DFT results

When the first intermediate formed when H2PO4⁻ cleaves the Si-N bond of Si(NH2)2F-NHSiH3 (a silicon nitride model cluster) in water (3 further explicit waters, etchant at 1 mol/L, associative path; at this point: adduct) is calculated with B3LYP-D4/C-PCM, the Si-N distance (bond to the leaving group) is 1.730 Å, the Si-O distance (new bond) is 1.685 Å and the angle between the new bond and the bond to the leaving group is 116 degrees.